DFT results

Compound & Space group & Theory & Result \\
\hline
tetragonal V$_2$CrCo$_9$ & #123 & MACE-MPA-0 (machine-learned potential) & lowest optical phonon at the zone centre (negative if imaginary) 117.3 cm⁻¹ \\
Hg2PoTe & P4/mmm & LDA & lowest optical phonon at the zone centre (negative if imaginary) 14.65 cm⁻¹ \\
cubic KBaHgBi & #216 & GGA-PBEsol & lowest optical phonon at the zone centre (negative if imaginary) 38.04 cm⁻¹; birefringence (extraordinary less ordinary index) 0.000 \\
tetragonal ordered Cs$_{1.5}$Rb$_{0.5}$O & #115 & LDA & lowest optical phonon at the zone centre (negative if imaginary) -28.01 cm⁻¹ \\